Simulation summary

compound  space group  theory  remark  volume per atom [Å3/atom]
Ag₂Au₃In₄  P3m1  GGA-PBEsol  -  22.1
FeCo4Ga5  P4/mmm  GGA-PBEsol  -  11.5
BeSTeZn  Cm  PET-OMat-S (machine-learned potential)  -  21.4
Co2PdNi5  R3m  EAM (force field)  -  11.6
GeMnTa  P6̄2m  GGA-PBEsol  -  14.0
GaMg₂N₄P  Pmn2₁  HSE06  -  10.9
Co2CrS4  P-42m  r2SCAN+rVV10  doubtful  19.4
Ag₄AlCdIn₂La₂  P4mm  r²SCAN  -  23.8